DFT results

MnCoNi₂ in Pmmm, #47 (+1% [001] uniaxial strain) was studied in GGA-PBEsol, where its net spin moment equals 0.00 μB/atom.

Within PET-OMat-S (machine-learned potential), Zr5TiN6 in Pmmm (-1% biaxial strain in the (001) plane) is found to have a V/N of 11.6 Å³ per atom.

Sc₂InGaO₆ in R3, #146 was studied in GGA-PBEsol (remark: doubtful: it includes the strain energy of another functional's geometry), where its formation energy equals -2.66 eV/atom.

VW₂MoS₈ in P3m1, #156 (at the lattice parameters of TaW₂MoS₈) was studied in TPSS, where its theoretical bandgap equals 0.00 eV.